DFT results

Within HSE06 on r²SCAN geometries, an O atom (bonded to 1 Ga and 2 Zn; 2.73 Å from the defect) at an O vacancy holding one H (charge -1; as H on metal; the missing O was bonded to 2 Ga and 1 Zn; nearest metals Ga at 1.8 Å, Ga at 1.9 Å, Ga at 3.1 Å, Ga at 3.1 Å and Zn at 3.3 Å) in a-Ga-Zn-O (cation ratio Ga:Zn = 2:1) (remark: such values missed their lab check; a learned potential made the glass; metals trap two of the electrons; the sign means little, as η is near 1) is found to have a ¹⁷O quadrupolar coupling constant C_Q of -4.79 MHz.